* (11-20)-oriented CaAl2Ge2 surface in P-3m1, no. 164, film 8.4 angstroms in thickness: PBEsol+D3(BJ) conduction band minimum below the vacuum level 3.52 eV
* chalcopyrite AgGaS2 in I-42d, (110) surface, 6.0 Å film: DFT (LDA) conduction band minimum below the vacuum level 4.37 eV
* ordered W0.75Mo0.25S2 in P-6m2, no. 187, tantalum-for-tungsten substitution (Ta_W) (site 1 of 2), 11.1% Ta doping: DFT (LDA) (remark: doubtful) M_tot per cell 0.090 μ_B, largest atomic spin magnetic moment 0.016 μ_B
* SnSi2CGe2 in P3m1, no. 156, neutral silicon-on-germanium antisite defect (Si_Ge) (next to 4 Si), cell size N_atoms = 24: DFT-HSE06 calculated ε(lowest unoccupied) − ε(highest occupied) 0.050 eV
* Pb6S5Se in P-3m1, no. 164, copper-for-lead substitution (Cu_Pb) (site 3 of 3), 5.56% Cu doping: DFT-PBE a-axis lattice constant 4.231 Å, lattice parameter c 21.10 Å, avg. dopant–NN distance (6 neighbors) 2.789 Å, ΔV/V (per-atom volumes) -1.113 %
* tetragonal LaC2 in I4/mmm, Ba substituting for La, 1 in 8: DFT-PBE a-axis lattice constant 3.992 Å, lattice parameter c 6.641 Å, avg. dopant–NN distance (10 neighbors) 2.942 Å, ΔV/V (per-atom volumes) 3.252 %
* Zr2CN in P4/mmm, no. 123, neutral zirconium vacancy defect (Vac_Zr) (next to 2 C and 4 N), cell size N_atoms = 32: DFT-PBE density of states N(E) averaged over approximately E_F ± 0.4 eV 0.202 states/eV per atom
* H2CrO2 in Cmc21, sheet, 2 layers: rVV10 (remark: not the ground state) largest atomic spin magnetic moment 2.973 μ_B
* ordered In0.5Ga0.5Se0.5Te0.5 in R3m, no. 160, sheet, 1-layer-thick film: PBE+D3(BJ) formation energy per atom -0.27 eV per atom
* (10-10)-oriented BaZnO2 surface in P3121, no. 152, film 11.9 angstroms in thickness: vdW-DF-C09 ionization potential (IP) 3.66 eV
* (100)-oriented FePd2Ni4 surface in C2/m, no. 12, film 8.5 angstroms in thickness: DFT-PBEsol magnetization M 0.92 μB per atom
* GeHfO4 in P63mc, no. 186: DFT-PBEsol a-axis lattice constant 5.987 Å, lattice parameter c 9.763 Å
* ordered Ba0.5Sr0.5Zr0.5Ti0.5O3 in F-43m, no. 216: SevenNet-l3i5+D3(BJ) (machine-learned potential) (remark: doubtful: the cell and its end members may not have kept one structure) mixing energy relative to Ba2ZrTiO6 and Sr2ZrTiO6 in the Fm-3m structure 4.294 meV/atom
* (100)-oriented Lu4S5O surface in C2, no. 5, film 14.7 angstroms in thickness: DFT-r2SCAN conduction band minimum below the vacuum level 2.92 eV
* NiCuAl2 in P4/mmm, Pt substituting for Cu, 1 in 8: DFT-PBE density of states N(E) averaged over approximately E_F ± 0.4 eV 0.263 states/eV per atom
* Si3GeC2O4 in C2: PBE+D3(BJ) (remark: doubtful) hole conductivity effective mass (directional harmonic mean) 1.035 m_e
* InGaN2 in Pmc21, (010) surface, 5.8 Å film: PBE+D3 conduction band minimum below the vacuum level 4.22 eV
* (010)-oriented Fe2Co2PtNi surface in Amm2, no. 38, film 3.6 angstroms in thickness: DFT-PBEsol density of states N(E) averaged over approximately E_F ± 0.2 eV 1.391 states/eV per atom, spin polarization ratio near the Fermi energy -69.12 %, largest atomic spin magnetic moment 2.897 μ_B
* (010)-oriented ordered In0.75Ga0.25N surface in Cm, no. 8, film 3.4 angstroms in thickness: DFT-PBEsol ionization potential (IP) 5.45 eV
* NiVTe4 in P21/m: DFT-PBE density of states N(E) averaged over approximately E_F ± 0.4 eV 0.564 states/eV per atom
* (100)-oriented WPtPd surface in Imm2, no. 44, film 6.9 angstroms in thickness: rev-vdW-DF2 electron work function 5.10 eV
* (100)-oriented SrBiO2Cl surface in Cmcm, no. 63, film 8.5 angstroms in thickness: PBE+D3(BJ) conduction band minimum below the vacuum level 4.15 eV
* rock-salt NaBr in Fm-3m, no. 225, sulfur-for-bromine substitution (S_Br), 1/16 substitution: DFT-PBE a-axis lattice constant 6.020 Å, avg. dopant–NN distance (6 neighbors) 2.961 Å, ΔV/V (per-atom volumes) -0.575 %
* diamond (C), boron on a lattice site (B_C), 1/54 substitution: DFT-r2SCAN (remark: doubtful) energy of substitution 1.14 eV